[r²SCAN] tetragonal MgMnP (P4/nmm): intensity reflection coefficient at 450 nm = 37 %, intensity reflection coefficient at 550 nm = 42 %, intensity reflection coefficient at 633 nm = 42 %, intensity reflection coefficient at 650 nm = 42 %
[r²SCAN] monoclinic CsK3Cd2Sn2 (Pm): Vzz at the Cs nucleus = -4.71 ×10²¹ V/m², electric field gradient asymmetry η at the cesium nucleus = 0.21, absolute value of the nuclear quadrupole coupling constant of cesium = 0.391 MHz, position of the highest-frequency peak in the cesium NQR spectrum = 0.083 MHz, Vzz at the Cd nucleus = -24.6 ×10²¹ V/m², electric field gradient asymmetry η at the cadmium nucleus = 0.19
[r2SCAN+rVV10] triclinic C16H11ClN2O4 (P-1): effective mass of electrons = 45.00 mₑ
[r²SCAN] Sr3GaRhO6 (R-3c): valence-band hole effective mass within the ab plane = 10 mₑ, effective mass of holes in the c direction = 1.5 mₑ
[r²SCAN] tetragonal Sr2Ca8Mg (P4/mmm): average volume per atom = 45 Å^3/atom
[r2SCAN+rVV10] SrGeTe3 (P21/c): E_hull = 88 meV/atom, cohesive energy = 3.46 eV/atom, crystal density = 5.01 g/cc, spin-orbit-corrected formation energy per atom = -0.753 eV/atom
[r²SCAN] tetragonal Sc2ZrAlO (P4/mmm): Vzz at the O nucleus = 2.31 ×10²¹ V/m², electric field gradient asymmetry η at the oxygen nucleus = 0.00, absolute value of the nuclear quadrupole coupling constant of oxygen = 1.43 MHz, position of the highest-frequency peak in the oxygen NQR spectrum = 0.429 MHz
[r²SCAN] Ti6ZnSn (Pm-3): Vzz at the Ti nucleus = 3.33 ×10²¹ V/m², electric field gradient asymmetry η at the titanium nucleus = 0.45, absolute value of the nuclear quadrupole coupling constant of titanium = 19.9 MHz, position of the highest-frequency peak in the titanium NQR spectrum = 4.17 MHz, Vzz at the Zn nucleus = -0.24 ×10²¹ V/m², electric field gradient asymmetry η at the zinc nucleus = 0.86
[r²SCAN] monoclinic La2CoCuAg (P2_1/m): modulus of rigidity = 19.1 GPa, Young's modulus E = 51.2 GPa, ν = 0.34, crystal density = 7.13 g/cc, bulk modulus (K) = 51.7 GPa, universal anisotropy index (5G_V/GR + KV/KR − 6) = 0.39
[r2SCAN+rVV10] C3H5N5O (P21/c): hole eff. mass (b direction) = 1.5 mₑ, hole mass 27° off the bc-plane normal = 2.7 mₑ, hole mass mh at 8 degrees from [10−1] = 4.2 mₑ
[r²SCAN] monoclinic Sc3ZrO6 (P2_1/m): wavelength of the reflectance dip = 430 nm, reflectance at the dip = 8 %
[r2SCAN+U] BiCrWO6 (P42nm): valence-band hole effective mass within the ab plane = 1.7 mₑ, effective mass of holes in the c direction = 9.1 mₑ
[r²SCAN] tetragonal PdAgAuSn2 (P4/nmm): Pd 4d PDOS at EF (states/eV/Pd atom) = 0.20, Ag 4d PDOS at EF (states/eV/Ag atom) = 0.039, Au 5d PDOS at EF (states/eV/Au atom) = 0.092, Sn 5s PDOS at EF (states/eV/Sn atom) = 0.098, Sn 5p PDOS at EF (states/eV/Sn atom) = 0.42
[r2SCAN+U] rhombohedral Cs2PdPu3O12 (R-3): formation enthalpy = -2.2 eV/atom
[r²SCAN] monoclinic Bi2IrO6 (Pc): Bader partial charge averaged over Bi sites = 2.03 e, Bader partial charge averaged over Ir sites = 2.27 e, Bader partial charge averaged over O sites = -1.05 e
[r²SCAN] Pt7Sn3 (C2/m): number of 5d electrons per platinum atom in filled states = 9.1, centroid of the occupied Pt 5d PDOS (EF = 0) = -3.39 eV, number of 5s electrons per tin atom in filled states = 1.4, centroid of the occupied Sn 5s PDOS (EF = 0) = -8.21 eV, number of 5p electrons per tin atom in filled states = 2.5, centroid of the occupied Sn 5p PDOS (EF = 0) = -5.00 eV